1. α-cristobalite SiO2(101) with 4.9 single silanols per nm², reaction O-SiH2(SiH3)* + O3 → O-SiH(SiH3)(OOOH)* (oxidant's insertion; following O-H* + Si3H8 → O-SiH2(SiH3)* + SiH4; the grafted Si is bonded to one O of the surface), 1.63 nm² cell: r²SCAN+rVV10 (remark: not checked against measurements) adsorption energy prior to reaction, negative for binding -0.39 eV, reaction energy ΔE, separated reactants → product -3.73 eV, energy change from the separated reactants to the product, at the best site located -3.98 eV
2. fluorine-passivated Si(100)-2×1 surface with one fluorine atom on each dimer atom, etch step (*Si)2(*SiF)SiF + CF2(g) → (*Si)(*SiF)SiF-CF2-*Si (CF2 inserting into the Si-Si back bond), 1.18 nm² cell: RPBE//r²SCAN+rVV10 (remark: not checked against measurements) pre-reaction adsorption energy (negative = favorable) 0.18 eV, ΔE (separated reactants → product) -0.83 eV
3. 2×1-reconstructed clean Ge(001), reaction B(CH3)3(g) → B(CH3)2* + CH3* (dissociative adsorption; the two halves go to the two atoms of one dimer) at whichever two nearby dimer atoms give the lowest path (bare Ge and bare Ge), 2.56 nm² cell: rev-vdW-DF2//r²SCAN+rVV10 (remark: not checked against measurements) adsorption energy prior to reaction, negative for binding -0.44 eV, reaction energy ΔE, separated reactants → product -0.85 eV